| formula | space group | case | theory | work function [eV] |
|---|---|---|---|---|
| Ca₂Fe₂Ge₂N (010) | C2/m, no. 12 | 7.9 Å film | r2SCAN+rVV10 | 3.87 |